| Formula | Space group | System | Functional | Result |
|---|---|---|---|---|
| CsSrBr3 | R-3 | - | DD-r2SCANH | calculated largest energy gap near the Fermi level 7.532 eV; calculated energy gap between occupied and unoccupied states 7.532 eV |
| triclinic Zn3Cd3S4Se2 | P1 | - | DSH | calculated largest energy gap near the Fermi level 2.822 eV; calculated energy gap between occupied and unoccupied states 2.822 eV |
| triclinic VTi2Ta3C6 | P-1 | Hf_Ta center (site 2 of 2), substitution level 1/6 | r2SCAN+SOC | near-Fermi-level density of states (DOS, window half-width ≈ 0.4 eV) 0.337 states/eV per atom |
| CsPSSe2 | Immm | (110) surface, 22.7 Å film | HSE | E_vac − E_VBM 5.5 eV |